First-principles data

When Ga on As's site near the interface of Al2O3 on As-terminated GaAs(001) (1.5 Å into the GaAs from interface 2, the lower As-terminated (001) face of GaAs against Al2O3, at a site bonded to 1 Al + 1 As + 2 Ga) is calculated with HSE06 (remark: one site in one model; includes a wider rearrangement of the stack; this method missed its lab check; includes rebonding), the defect transition level above the valence band of GaAs for charge -1 → 0, without lattice relaxation after the transition is 0.22 eV, the ionic relaxation energy in charge state 0 after a vertical transition from charge state -1 is 0.46 eV and the ΔQ (0/-1) is 18.0 amu^½ Å.
When the reaction ScCp2Cl(g) + SiH3CH3(g) → ScSi(s) + 29/14 CpH(g) + 9/14 CH4(g) + HCl(g) is calculated with rev-vdW-DF2 (remark: this method missed its lab check, putting depositions too far uphill), the ΔEel for the reaction is 2.60 eV, the ΔG at 200 °C with each gas at 1 bar is 1.57 eV, the ΔG at 300 °C with each gas at 1 bar is 1.35 eV and the ΔG at 400 °C with each gas at 1 bar is 1.14 eV.
We ran r2SCAN molecular dynamics on the recoil ejection of Br from the surface of clean Si(100)-p(2×2) (buckled dimers) + 6.8 HBr/nm² (kick along the outward normal to the Br atom, which has 1 Br-Si bond to the surface and is outermost, 1.18 nm² cell at 0 K) (remark: not checked against measurements; may be off, as the trajectory didn't conserve energy well) and found that its estimated kinetic energy of outward center-of-mass motion of escaped Br2(SiH) for a recoil of 4.076 eV is 0.07 eV.
We ran r2SCAN+rVV10 on the etch step (*O)3Si(OH) + HF(g) + H2O(g) → (*O)2SiF(OH) + *OH + H2O(g) (HF breaking the Si-O back bond, with H2O as the proton's relay) on amorphous SiO2 terminated with free OH groups at 1.4 per nm² (at the Si that starts bonded to O at 1.62, O at 1.64, O at 1.64 and O at 1.66 Å, whose 1.66 Å bond breaks, 1.45 nm² cell) (remark: this method missed its lab check on barriers; a lower path may exist; one patch of a glass that a learned potential made; one site of one small amorphous model; the saddle covers only part of the step; the surface is metastable, as it has a lower form) and found that its activation barrier relative to the adsorbed reactants is 0.44 eV, its relative TS energy (separated reactants = 0) is -0.80 eV, its backward barrier from the surface-bound products is 2.14 eV and its ΔE_overall (maximum of later-state minus earlier-state energy, incl. desorption) is 0.70 eV.
We ran harmonic transition-state theory on optB88-vdW//rev-vdW-DF2 on the reaction Al(CH3)2(Cp)* → Al(CH3)(Cp)* + CH3* on Al-terminated NiAl(100) (remark: the same calculation in rev-vdW-DF2 missed its lab check on barriers; an adsorbate's ring lies on the surface, and has nearly left its metal) and found that its 200 °C forward rate constant, log10(k/s⁻¹) is 8.2, its 300 °C forward rate constant, log10(k/s⁻¹) is 9.1, its 400 °C forward rate constant, log10(k/s⁻¹) is 9.8 and its log10 of the reverse reaction rate per site in s⁻¹ at unit coverages and 300 °C is 5.1.
We ran r2SCAN on the recoil ejection of OH from the surface of 2×1-reconstructed Si0.5Ge0.5(100) with one H on each dimer atom, modified by adding O at 13.1 per nm² (kick along the outward normal to the group OH as a whole, which has 1 O-Si bond to the surface and whose O lies 0.26 Å below the highest atom, 1.22 nm² cell at 0 K) and found that its interatomic distance in the O–Si bond to the surface before momentum transfer is 1.62 angstrom, its length of the group's internal O-H bond before the kick is 0.96 angstrom, its net charge of the group from Bader analysis before the impulse is -0.80 e and its net atomic charge from Bader analysis of the O atom about to be kicked is -1.46 e.
When the gas-phase ligand exchange Ni(CH2CHCH2)Cp + SiF4 → NiCpF + SiF3CH2CHCH2 is calculated with r2SCAN-D4//ωB97X-D3(BJ) (remark: not checked against measurements; spin-contaminated), the enthalpy change at 298 K from the separated reactants to the singlet activated complex of step 2 of 2 is 124.8 kJ/mol.
When a Cu-for-Si substitution in Si2N2O in Cmc21 (net spin 1 μB at charge -2 and 0 μB at charge -3) is calculated with HISS (remark: this method missed its lab check), the trap level Et − Ev (−3/−2) is 6.21 eV and the trap depth Ec − Et (−3/−2) is 1.22 eV.